Computed values

With r2SCAN meta-GGA, we obtain for a Ga atom (bonded to 4 O; 3.65 Å from the defect) at interstitial H (charge -1; as H on metal; nearest metals Ga at 1.6 Å, In at 2.3 Å, Ga at 3.0 Å, In at 3.1 Å and Ga at 3.2 Å) in a-In-Ga-O (cation ratio In:Ga = 1:5) (remark: not checked against measurements; a learned potential made the glass; usually not the lowest form at this charge; without the cell's charged background, about 0.2 eV higher per unit of positive charge; with the core hole its sign may differ) a ΔEB(Ga 1s, initial state) with respect to the pristine-film Ga average of -0.28 eV and a change in the atom's initial-state Ga 1s binding energy on introducing the defect of -0.05 eV. With r2SCAN meta-GGA, we obtain for an O atom (bonded to 2 Ga and 1 Zn; 2.76 Å from the defect) at an O vacancy holding one H (charge -1; as H on metal; the missing O was bonded to 1 Ga and 3 Zn; nearest metals Zn at 1.7 Å, Ga at 1.7 Å, Zn at 1.8 Å, Zn at 2.1 Å and Zn at 3.7 Å) in a-Ga-Zn-O (cation ratio Ga:Zn = 1:1) (remark: such values missed their lab check; a learned potential made the glass; it may ionize in a larger cell; metals trap two of the electrons) a C_Q(¹⁷O) of 5.27 MHz and an asymmetry parameter of the nuclear quadrupole interaction of 0.78. With r2SCAN+rVV10, we obtain for bare Rh(111) following chlorine adsorption, 8.0 × 10¹⁴ cm⁻² Cl added (0.75 nm² cell) (remark: r2SCAN+rVV10's magnetism here may be an artefact) a mean net atomic charge (Bader) before modification, surface Rh that gains 1 added Cl neighbours of -0.05 e, a q_Rh from Bader analysis, averaged over surface Rh with 1 bonded added Cl, after modification of 0.16 e, a pre-modification average Rh–Rh back-bond distance (bonds that remain unbroken) at surface Rh sites that bind 1 added Cl of 2.668 Å and a mean interatomic distance along intact Rh–Rh back bonds in the modified surface, for surface Rh binding 1 added Cl of 2.668 Å. Calculations on an O atom (bonded to 2 In and 1 Ga at 1.88 to 2.26 Å) in amorphous In-Ga-Zn oxide (In:Ga:Zn = 3:2:1) (defect-free, quenched sample 5) with LAK on r2SCAN geometries (remark: such values missed their lab check; a learned potential made the glass) yield a C_Q(¹⁷O) of 4.23 MHz. With r2SCAN-D4//ωB97X-D3(BJ), we obtain for the gas-phase ligand exchange Ni(CH2CHCH2)2 + SiCl(CH3)3 → Ni(CH2CHCH2)Cl + Si(CH2CHCH2)(CH3)3 (remark: not checked against measurements) an enthalpic barrier at 298 K from infinitely separated reactants along the singlet reaction path of 101.2 kJ mol⁻¹. Calculations on the Pt(111)/wz-Al0.67Sc0.33N(0001)/Pt(111) heterostructure under short-circuit conditions (8 cation planes thick, ordered alloy with zigzag chains of the rarer cation, fcc Pt strained to fit the film, abrupt single-domain model, with Al in place of the metal of the electrode's first plane at its top interface, polarized toward the top interface) with r2SCAN+rVV10 (remark: not checked against measurements; an electrode reconstructed) yield a normal component of the electric field within the film (negative if directed against the polarisation) of -2.2 MV/cm. Calculations on a Zn atom (bonded to 5 O at 1.94 to 2.23 Å) in a-Ga-Zn-O (cation ratio Ga:Zn = 1:2) (defect-free, quenched sample 4) with r2SCAN with semicore states (remark: such values missed their lab check; a learned potential made the glass) yield an electric quadrupole interaction constant C_Q(⁶⁷Zn) of 29.7 MHz. With RPBE on r2SCAN geometries, we obtain for substitutional Pt on the Ni site in amorphous Ni50Zr50 (mean over sites) (remark: not checked against measurements; a learned potential made the glass; only 2 sites gave a value; sites were chosen for an easy hop of the host's atom) an energy gained on bringing a Ni vacancy from far away to a neighbouring site of 0.07 eV and an activation barrier for a jump into an adjacent vacant Ni site of 0.32 eV. With DFT (PBEsol), we obtain for Al substituting for Si at the coincidence interface of tetragonal MoSi2(110) with N-terminated TiN(111) (one solute atom per 0.71 nm², matched at 4:9 surface cells, rotated by 0.1°, TiN strained by 0.9% and 0.6%) (remark: the same calculation in r2SCAN missed its lab check; an idealized interface, with no sites tried inside the TiN; the fracture surfaces are metastable) a change in Griffith work of interfacial separation per solute atom (Rice-Wang, negative if embrittling), solute on the MoSi2 fracture surface of 0.22 eV. With BEEF-vdW on rev-vdW-DF2 geometries, we obtain for an ordered monolayer of the carboxylic acid C3H6O2 (R-COOH → RCOO* + H*, R = ethyl, H* on a surface anion) on clean (10-10) facet of GaN (4.06 molecules per nm², 2 per cell) (remark: this kind of calculation missed its lab check; such changes were mostly too negative) a WF shift vs. uncoated substrate (flat-band vacuum-level step) of -0.80 eV. Calculations on the F-43m InSb host with silicon incorporated at 3.12% of the antimony lattice positions (4.5×10²⁰ cm⁻³) (periodic array of neutral dopants, at the undoped r2SCAN+rVV10 lattice, no spin-orbit coupling) with r2SCAN meta-GGA (remark: the same calculation in HSE06 missed its lab check) yield a theoretical carrier-induced bandgap shift at matched hole density (undoped host, uniform neutralising background) of 0.004 eV, an increase in the optical gap ΔEg,opt (undoped host, equal hole density in jellium) of 0.407 eV, an optical effective mass for the same hole doping modelled by a uniform neutralising background instead of dopants of 0.377 m₀ and a bare plasma energy of the undoped host with the same number of holes in jellium of 1.28 eV. With r2SCAN-D4//ωB97X-D3(BJ), we obtain for the reactant complex of the gas-phase abstraction Ru(PhEt)(chd) + F → Ru(cyclo[C(CH2CH2)CHCHCHCHCH])(chd) + HF (doublet; PhEt: ethylbenzene, chd: 1,3-cyclohexadiene) (remark: not checked against measurements) a 298 K enthalpy referenced to the isolated reactants of -258.8 kJ mol⁻¹.